Simulation summary

fergusonite LaNbO4 [C2/c], Ti on Nb's site, in the growth that favours it most by r2SCAN with HSE06 band edges → formation energy at the VBM for charge state +2 -0.33 eV, formation energy at the VBM for charge state 0 1.92 eV, formation energy at the VBM for charge state -1 2.90 eV
LaSc<sub>2</sub>Co<sub>9</sub> [R-3m] by r2SCAN with spin–orbit coupling → magneto-crystalline anisotropy energy density K<sub>MCA</sub> 1.39 MJ/m³, magnetic anisotropy ΔE 0.16 meV per magnetic atom, μ₀H_K 4.2 T